Computed values

At the r2SCAN+rVV10 level, Na3 O4 P1 (Cmcm, #63) shows an energy above competing phases of 34 meV/atom. According to r²SCAN, NaY<sub>2</sub>AgS<sub>4</sub> (sodium yttrium silver sulfide) (P2/m, #10) has an energy above competing phases of 21 meV/atom. At the r²SCAN level, TeO2 (P-421m) shows an energy above competing phases of 7 meV/atom. According to r²SCAN, LiRaCl<sub>3</sub> (lithium radium chloride) (P4/mbm, #127) has an energy above competing phases of 17 meV/atom. At the r²SCAN level, H1 O5 Sr2 V1 (P2<sub>1</sub>/c, #14) shows an energy above competing phases of 18 meV/atom. According to r2SCAN+rVV10, RbSn<sub>2</sub>F<sub>5</sub> (rubidium tin fluoride) (Imm2, #44) has an energy above competing phases of 6 meV/atom. At the r²SCAN level, intermetallic CaIn<sub>2</sub>Sn<sub>2</sub> (Cmmm, #65) shows an energy above competing phases of 67 meV/atom and a states at Fermi level of 0.39 per eV per atom. At the r²SCAN level, K2 Se2 Te1 (Cmc2<sub>1</sub>, #36) shows an energy above competing phases of -37 meV/atom. According to r2SCAN+rVV10, Br1 Hf1 I1 Se1 (Pnma, #62) has an energy above competing phases of 10 meV/atom. At the r2SCAN+rVV10 level, Pb2GeCl6 (P21/c) shows an energy above competing phases of 22 meV/atom and a cohesive energy of 3.29 eV/atom. At the r²SCAN level, BaSrNb<sub>2</sub>O<sub>6</sub> (barium strontium niobium oxide) (P4/mmm, #123) shows an energy above competing phases of 0 meV/atom. At the r²SCAN level, Ni2 P3 S1 (P-1, #2) shows an energy above competing phases of 35 meV/atom. According to r²SCAN, Au2HgTl2Bi (R3m) has an energy above competing phases of 38 meV/atom and a states at Fermi level of 0.33 per eV per atom. According to vdW-DF-cx, Ge5 I2 Te4 (Cm, #8) has an energy above competing phases of 15 meV/atom. According to r²SCAN, Ca1 Ga1 P1 Si1 Zn1 (P3m1, #156) has an energy above competing phases of 70 meV/atom. At the r2SCAN+rVV10 level, As1 Sb1 Th1 (I4/mmm, #139) shows an energy above competing phases of 26 meV/atom and a states at Fermi level of 0.26 per eV per atom. According to r²SCAN, intermetallic ScTaTcIr (F-43m, #216) has an energy above competing phases of 93 meV/atom and a states at Fermi level of 0.13 per eV per atom. According to r2SCAN+rVV10, Cs1 N1 O3 (Pmmn, #59) has an energy above competing phases of -148 meV/atom. At the r²SCAN level, Li<sub>2</sub>CeN<sub>2</sub> (lithium cerium nitride) (P-3m1, #164) shows an energy above competing phases of -145 meV/atom. According to r²SCAN, Pd5InSi (P4/mmm) has an energy above competing phases of -18 meV/atom and a states at Fermi level of 0.27 per eV per atom. According to r2SCAN+rVV10, Ce1 F1 N1 (P4/nmm, #129) has an energy above competing phases of -54 meV/atom. According to r²SCAN, RbCdScTe<sub>3</sub> (rubidium cadmium scandium telluride) (Cmcm, #63) has an energy above competing phases of 21 meV/atom. According to r²SCAN, Na<sub>2</sub>O<sub>2</sub> (sodium oxide) (P6<sub>3</sub>/mmc, #194) has an energy above competing phases of 15 meV/atom. According to r²SCAN, OsTeS (P213) has an energy above competing phases of 90 meV/atom. At the r2SCAN+rVV10 level, As1 Ba3 Br3 (P2/m, #10) shows an energy above competing phases of 38 meV/atom. At the r²SCAN level, SrAgO<sub>2</sub> (strontium silver oxide) (P4/mmm, #123) shows an energy above competing phases of -7 meV/atom and a states at Fermi level of 0.15 per eV per atom. According to r2SCAN+rVV10, KBa<sub>2</sub>In<sub>3</sub>Br<sub>8</sub> (potassium barium indium bromide) (P1, #1) has an energy above competing phases of 30 meV/atom. According to r2SCAN+D4, I1 Lu1 O1 (C2/m, #12) has an energy above competing phases of -82 meV/atom. At the r2SCAN+rVV10 level, Al1 H1 O2 (R3m, #160) shows an energy above competing phases of 28 meV/atom. According to r²SCAN, TlBiMo<sub>2</sub>O<sub>8</sub> (thallium bismuth molybdenum oxide) (I222, #23) has an energy above competing phases of -11 meV/atom. According to r²SCAN, intermetallic YBe<sub>2</sub>Al<sub>2</sub> (P4/nmm, #129) has an energy above competing phases of 162 meV/atom, a cohesive energy of 4.01 eV/atom and a states at Fermi level of 0.25 per eV per atom. According to r2SCAN+U, SrNiCo2O6 (C2/m) has an energy above competing phases of -27 meV/atom.